First-principles data

bcc Mo(110) / C2/m CuAl(010) junction, layers listed bottom to top, 19:2 commensurate supercell, up to 0.6% strain, close-packed directions misaligned by 2° between successive crystals
functional: r2SCAN
remark: this method missed its lab check; an idealized interface
work of adhesion (between the lower Mo and the upper CuAl): 3.58 J/m²

gas-phase formation of a rearranged NC₄H₈⁺ ion via e⁻ + GaCl₂(NC₄H₈) → GaCl₂ + NC₄H₈⁺ + 2e⁻, ligand: pyrrolidino
functional: PBE0-D3(BJ)//ωB97X-D3(BJ)
remark: not checked against measurements
thermochemical threshold energy at 0 K: 8.23 eV

C₂H₄ + O → CH₂CH + OH reaction with all species adsorbed on Mo(111)
functional: r2SCAN+rVV10//rev-vdW-DF2
remark: not checked against measurements
reaction energy (each species adsorbed separately): 0.52 eV

silica in P3₁21, cleavage on the (0001) plane, alpha-quartz lattice, cleavage through a 0.54 Å gap between atomic planes, exposing oxygen on both faces
functional: r2SCAN
traction (at a rigid opening of 0.15 Å): 33.2 GPa
traction (at a rigid opening of 0.3 Å): 50.4 GPa
traction (at a rigid opening of 0.45 Å): 56.6 GPa
traction (at a rigid opening of 0.5 Å): 56.9 GPa
traction (at a rigid opening of 0.6 Å): 55.9 GPa
traction (at a rigid opening of 0.8 Å): 49.4 GPa